Relaxed structures from a DFT study of the gas-phase addition RuO4 + GeH4 → RuO2(GeH3O)(OH)

They can include metastable forms and fragments. Learned potentials proposed many of the starting structures.

A free molecule (1 Ge, 4 H, 4 O and 1 Ru atoms, singlet), relaxed in ωB97X-D3(BJ):
10
pbc="F F F"
Ru -0.102 1.369 -0.405
O -1.656 1.395 -1.414
H -1.997 0.482 -1.408
O 1.221 1.534 -1.375
O -0.337 2.134 1.037
O -0.506 -0.444 -0.215
Ge 0.637 -1.435 0.767
H 0.049 -2.848 0.749
H 2.011 -1.357 0.087
H 0.678 -0.828 2.176
